Calculated properties

crystal; symmetry; system; functional; remark; result
4H-SiC; P63mc; N on C's site next to O on C's site, on the hexagonal site of C and the quasi-cubic site of C, net spin 1 μB at charge 0 and 0 μB at charge -1, in a metastable form at charge 0; DD-r²SCAN; "one charge is never the lowest (negative U); it has rearranged away from the named sites"; "acceptor ionization energy (0/-) 2.85 eV; (0/-) thermodynamic transition level below the conduction band edge 0.65 eV"
O vacancy in the interfacial region of orthorhombic HfO₂(100) on amorphous SiO₂; -; 5.7 Å from interface 1 in a-SiO₂, coordinated by 2 Si; HSE06; "one site in one model; a metastable level; includes a wider rearrangement of the stack; not converged with the cell's size; this method missed its lab check"; "Fermi energy, from the orthorhombic HfO₂ VBM, at which charge states 0 and -1 are equally stable 5.59 eV; (0/-1) charge transition level relative to the o-HfO₂ CBM, measured downward 0.44 eV; Fermi level above the amorphous SiO₂ VBM at which charge states 0 and -1 have equal formation energy 6.06 eV; E_C − E_t (0/-1, a-SiO₂) 1.41 eV; Fermi energy, from the orthorhombic HfO₂ VBM, at which charge states -1 and -2 are equally stable 4.94 eV; (-1/-2) charge transition level relative to the o-HfO₂ CBM, measured downward 1.09 eV"
molybdenum disilicide(0001) surface; P6₂22; crystal structure C40, slab thickness 19.7 Å, surface cell 1×1 (relaxed), layer spacing at the cut 2.19 Å, Mo+Si termination on each side, Mo site 0.20 Å below the top atom; r²SCAN; treated as a metal, though r2SCAN gives it a small gap; "outward displacement from the ideal bulk position -0.17 Å; lateral atomic relaxation from the bulk-truncated position 0.00 Å; partial charge from Bader analysis 0.15 e; d_min(Mo-Si) 2.436 Å"
Au(001)/P4mm-PbTiO₃(001)/Au(001) junction in short circuit; -; TiO₂-terminated, 17 cation planes, fcc-Au electrodes strained to the film, abrupt single domain; TASK on r²SCAN+rVV10 geometries; "the same calculation in HSE06 missed its lab check; the electrode is strained by up to 5.7%; sensitive to the k-mesh; a band edge is near the Fermi level in r2SCAN+rVV10, so carriers may spill into the film"; "n-type Schottky barrier with polarisation pointing away from the interface 1.43 eV; Φ_n (P pointing toward the interface) 0.37 eV; hole barrier height for polarization directed away from the interface 1.08 eV; hole Schottky barrier height with polarization pointing toward the interface 2.14 eV"
oxygen vacancy close to the Si(001)–SiO₂ interface in structural model 3; -; 0.1 Å into the amorphous SiO2 from interface 1, total charge 0, reaction: Si-Si + NH3 → Si-NH2 + H-Si; r²SCAN + harmonic transition-state theory; "one path at one site in one model; the bonds that change differ from those named; only H's modes are counted, with one too many at the saddle; no tunnelling; not checked against measurements"; "k_f,H/k_f,D at 125 °C 1.6; k_f,H/k_f,D at 400 °C 1.3; kinetic isotope effect on the reverse rate constant, k_H/k_D, at 125 °C 0.5; kinetic isotope effect on the reverse rate constant, k_H/k_D, at 400 °C 0.7"
Li-doped ZnTe (F-43m, 5.6×10²⁰ cm⁻³, 3.12% of Zn sites substituted); -; neutral dopants in a periodic supercell, lattice constants fixed at the undoped r2SCAN+rVV10 values, without SOC; TASK on r²SCAN geometries; not checked against measurements; "penetration of the Fermi level into the valence band 0.158 eV; height of the conduction-band minimum (CBM) above the Fermi energy 2.812 eV"
monoclinic hafnium oxide; P2₁/c; pair made of a S substitutional on O and a F substitutional on O, lowest formation energy configuration for each q; HSE06; "its two charges lie on unlike sites or axes; not checked against measurements"; "(+/-) thermodynamic transition level above the valence band edge 5.32 eV; pressure derivative of the (+1/-1) level position above the valence-band maximum 25 meV/GPa; rate of change with pressure of E_C − E_T for the (+1/-1) level -25 meV/GPa"
gaseous SnCl3(dmae); -; name: trichloro(2-dimethylaminoethoxo)tin; G0W0@ωB97X-D3(BJ)//ωB97X-D3(BJ); not checked against measurements; "electron binding energy of occupied level 14, numbered downward from the highest with degenerate levels taken together 15.2 eV; electron binding energy of occupied level 15, numbered downward from the highest with degenerate levels taken together 15.4 eV; electron binding energy of occupied level 16, numbered downward from the highest with degenerate levels taken together 16.0 eV; electron binding energy of occupied level 17, numbered downward from the highest with degenerate levels taken together 16.4 eV; electron binding energy of occupied level 18, numbered downward from the highest with degenerate levels taken together 17.2 eV; electron binding energy of occupied level 19, numbered downward from the highest with degenerate levels taken together 17.7 eV"
CH₃CH(CH₃)OH(ads) → CH₃CH(CH₂)OH(ads) + H(ads) on chd-precovered (1.9 nm⁻²) Ru(0001); -; 1.59 nm² cell, chd: 1,3-cyclohexadiene; r²SCAN+rVV10//rev-vdW-DF2; "the same calculation in rev-vdW-DF2 missed its lab check on clean surfaces' barriers; the clean surface's cell may differ in width"; TS energy shift, covered minus clean surface, gas-referenced 0.50 eV
Al7BN8; Cm; Au on B's site, an ordered alloy; DD-RSH-CAM; -; emission FWHM at 300 K for electron capture in charge state -1 0.58 eV
single Br atom on suspended graphene containing a hexavacancy (one C6 ring removed); -; -; r²SCAN+rVV10; "not checked against measurements; roughly relaxed, and needn't be a minimum or a saddle"; total energy referenced to the isolated atom, held at the widest channel's constriction -2.14 eV
interstitial O in amorphous In-Ga-Zn-O with an In:Ga:Zn atomic ratio of 4:1:1; -; at a site where it rests at charge 0 as a peroxide ion, with O bonded to Ga at 2.00 Å, In at 2.26 Å, Zn at 2.30 Å, and O bonded to Zn at 1.99 Å, Ga at 2.03 Å, In at 2.28 Å; r²SCAN; "a learned potential made the glass; not checked against measurements, and a related check on crystals missed; one site in one model; includes a lasting rearrangement of the glass"; (0/2-) thermodynamic transition level above the valence band edge 0.48 eV